First-principles data

DFT (r2SCAN) gives the Nb-W-Cr compound NbWCr4 [F-43m, No. 216] a computed band-gap energy (incl. SOC) of 0.00 eV.
DFT (r2SCAN) predicts that SrPtIn [P21/m] has a computed band-gap energy (incl. SOC) of 0.00 eV.
r2SCAN+rVV10 gives H2Pa2S2Se [R-3m, No. 166] a computed band-gap energy (incl. SOC) of 0.00 eV.
r2SCAN+U predicts that K3Ag2PuBr9 (potassium silver plutonium bromide) [C2/m, No. 12] has a computed band-gap energy (incl. SOC) of 0.00 eV.
DFT (r2SCAN) predicts that Sc8GeTe3 [Pm] has a computed band-gap energy (incl. SOC) of 0.00 eV.
DFT (r2SCAN) predicts that the Hf-Co compound Hf5Co3 [P63/mcm, No. 193] has a computed band-gap energy (incl. SOC) of 0.00 eV.
DFT (r2SCAN) gives Au2Be [I4/mmm] a computed band-gap energy (incl. SOC) of 0.00 eV.
DFT (r2SCAN) predicts that the Ni-Rh-Ir-Pt compound NiRhIrPt [P4mm, No. 99] has a computed band-gap energy (incl. SOC) of 0.00 eV.
DFT (r2SCAN) predicts that the Mo-Co-Ir compound MoCoIr2 [Cmcm, No. 63] has a computed band-gap energy (incl. SOC) of 0.00 eV.
DFT (r2SCAN) gives Mg2Pd9Sb (magnesium palladium antimonide) [P4/mmm, No. 123] a computed band-gap energy (incl. SOC) of 0.00 eV.
hybrid DFT (HSE06) predicts that the Zr-Pd-Bi compound Zr3Pd4Bi4 [Pm, No. 6] has a computed band-gap energy (incl. SOC) of 0.00 eV.
DFT (r2SCAN) gives the Ba-Pd-Ag-Au compound BaPdAgAu [R3m, No. 160] a computed band-gap energy (incl. SOC) of 0.00 eV.